Calculated properties

the reaction SiH2I2* → SiHI2* + H* on Si-terminated IrSi(011) (axes b < a < c) precovered with 8.9 Cl per nm² (slab area 1.57 × 10⁻¹⁴ cm² per cell) was studied in harmonic transition-state theory on RPBE//rev-vdW-DF2 (remark: it may split as it lands; only an estimate, as no saddle converged; the reactant is unbound in this method, so this means little), where its log10 of the forward rate constant in s⁻¹ (200 °C) equals -12.7, its log10 of the forward rate constant in s⁻¹ (300 °C) equals -8.5 and its log10 of the forward rate constant in s⁻¹ (400 °C) equals -5.5.
An O atom (bonded to 4 In; 3.95 Å from the defect) at interstitial H (charge -1; as H on metal; nearest metals In at 1.8 Å, In at 1.9 Å, In at 3.0 Å, In at 3.1 Å and In at 3.1 Å) in amorphous InGaO_x (In/Ga = 3/1) was studied in r2SCAN meta-GGA (remark: such values missed their lab check; a learned potential made the glass; usually not the lowest form at this charge), where its quadrupole coupling C_Q of ¹⁷O equals -1.30 MHz and its field-gradient asymmetry η equals 0.83.
Within r2SCAN meta-GGA, Cl trapped at a vacancy of Ti in TiAl (P4/mmm) (Cl next to 4 Ti and 4 Al, one Al atom moved from its own site to a site of Ti) (remark: run without spin, though r2SCAN would give the crystal moments) is found to have a shortest Cl-Ti distance of 2.43 Å, a shortest Cl-Al distance of 2.99 Å and a distance of Cl from the nearest ideal Al site (a vacated one) of 0.78 Å.
The ligand transfer F* + BBr3 → Br* + BFBr2, which hands Br to a top Hf atom (originally bonded to 5 F and 1 O) on am-HfO2 with 6.7 F per nm² of surface (periodic surface cell, 1.19 nm² in area) was studied in RPBE//r2SCAN+rVV10 (remark: r2SCAN+rVV10 missed its lab check on barriers; no saddle was found; one patch of a glass that a learned potential made; the surface is metastable, as it has a lower form), where its activation barrier (from the adsorbed state) equals -0.63 eV.
a freestanding (101)-oriented tetragonal ZrO2 (P42/nmc) thin film with a thickness of 6 cation layers (indexed on a 3.6 × 3.6 × 5.2 Å cell, with 2 H2O taken up on each face, doped with 2 Al for Zr and 1 O vacancy per 45 Å² cell, dopants in the second cation layer) was studied in r2SCAN on r2SCAN+rVV10 geometries (remark: not checked against measurements; includes a lasting rearrangement of the host), where its solution energy (taking up corundum and giving off monoclinic ZrO2) equals 0.848 eV per Al.
gaseous B(NMe2) (name: (dimethylamido)boron) was studied in G0W0@ωB97X-D3(BJ)//ωB97X-D3(BJ), where its binding energy of occupied level 7 (counted from the highest, with levels of like energy grouped) equals 17.9 eV.
Within r2SCAN with HSE06 band edges, Pd at the Sc position in cubic scandium(III) oxide (substitutional site 8a, coordination number 6 with O ligands, mean bond length at the site 2.12 Å) (remark: a further charge may be stable) is found to have a highest stable charge of 1 e and a lowest stable charge of -3 e.
Within HSE06 hybrid DFT, interstitial In atom in the vicinity of the a-Al2O3/a-InGa3Zn2O8 interface (1.7 Å into the amorphous InGa3Zn2O8 from interface 1, bonded to 5 O at charge +3, bonded to 3 O + 1 Zn at charge +1, Fermi level at the VBM of amorphous InGa3Zn2O8, against tetragonal In) (remark: one site in one model; not converged with the cell's size; a hybrid's energy for a metal is a doubtful reference; not checked against measurements) is found to have a formation energy (charge +2) of -3.86 eV.
Within HSE06 hybrid DFT, H_i near the HfO2/GaN(0001) interface (1.2 Å into the GaN from interface 1, the Ga face, (0001), of GaN against HfO2, bonded to 1 N at charge +1, bonded to 1 Ga + 1 Hf at charge -1, Fermi level at the VBM of GaN, against H2 molecules) (remark: one site in one model; not checked against measurements) is found to have a formation energy (charge +1) of -1.04 eV.
the reaction Al(C2H5)2(EtCp)* → Al(C2H5)2* + (EtCp)* on Al-terminated RuAl(100) was studied in rev-vdW-DF2 (remark: this method missed its lab check; an adsorbate's ring lies on the surface, and has nearly left its metal; no saddle, and the path may rise further), where its energy of the proposed path's top above the adsorbed reactant equals 0.09 eV.
Within HISS + one-dimensional multiphonon theory with HSE06 coupling, N on O's site in monoclinic ZrO2 (P21/c) (on the O site with 3 Zr neighbours at a mean 2.09 Å, net spin 1 μB at charge +2 and 0 μB at charge +1, in a metastable form at charge +1) (remark: it has rearranged away from the named sites; one charge is never the lowest (negative U); the host also self-traps holes; from an extrapolated curve; such values missed their lab check badly, and real capture can be far faster) is found to have a direct multiphonon capture cross-section at 300 K (hole capture at charge +1) of 1.7e-21 cm².
An O atom (bonded to 3 In and 1 Zn; 3.71 Å from the defect) at interstitial H (charge -1; as H on metal; nearest metals In at 1.9 Å, In at 2.0 Å, In at 2.8 Å, Zn at 3.0 Å and In at 3.2 Å) in amorphous InZnO_x (In/Zn = 5/1) was studied in r2SCAN meta-GGA (remark: such values missed their lab check; a learned potential made the glass; usually not the lowest form at this charge; includes a lasting rearrangement of the glass), where its quadrupole coupling C_Q of ¹⁷O equals 1.98 MHz and its field-gradient asymmetry η equals 0.72.